Calculated properties

Li3MgNbO5 (space group P-1) by DFT-r2SCAN => shear modulus 77 GPa, Young's modulus 189 GPa
Sn7Ge15IrO44(PO4) (space group P1) by r²SCANh => energy of formation -1.75 eV per atom
Ga3BN4 (space group No. 8) by DFT-HSE06 => computed band gap 3.64 eV
W6MoSi14N28 (space group R3) by r²SCAN+rVV10 => density 6.54 g/cm³, energy above competing phases 2 meV/atom, cohesive energy 6.43 eV/atom
Mg2Sn7As2Te8 (space group No. 166) by DFT-r2SCAN => density 5.71 g/cm³, energy above competing phases 114 meV/atom, cohesive energy 2.92 eV/atom, states at Fermi level 0.58 per eV per atom
Li2SiN2 (space group I-42d) by DFT-r2SCAN => volume 9.0 Å³ per atom
V3WRe5Al (space group No. 139) by DFT-r2SCAN => bulk modulus 302 GPa
BaAl2O(BO3)2 (space group No. 155) by DFT-r2SCAN => bulk modulus 96 GPa
GeAs2O7 (space group No. 1) by r²SCAN+rVV10 => density-of-states mass of the electrons 0.47 mₑ, density-of-states mass of the holes 7.18 mₑ, electrons' least distance to the next band, among the states near their edge 2.23 eV, electron mass in the lightest direction 0.44 mₑ, electron mass in the heaviest direction 0.53 mₑ, distance from the electrons' edge to the other spin's 0.00 eV
CaTa2O6 (space group Pbcn), (010) surface by DFT-r2SCAN => surface energy 1.08 J/m²
Hf5Si3 (space group No. 62) by DFT-r2SCAN => net moment 0.00 μB per atom
MoO3 (space group I23) by r²SCAN+U => computed band gap 1.99 eV [measured: MoO3 (Pnma): band gap = 2.9 eV]
Mg2Ir5ZnB2 (space group No. 127) by DFT-r2SCAN => energy of formation -0.51 eV per atom
La2Th2UO10(01-15) surface (space group No. 166) by DFT-r2SCAN => ionization potential 5.94 eV
ordered Mg0.5Zn0.5BeTe2 (space group No. 20) by r²SCAN+rVV10 => energy of formation -0.53 eV per atom
Cs2Ba4Ag2Au21 (space group C2/m) by r²SCAN+rVV10 => Young's modulus 42 GPa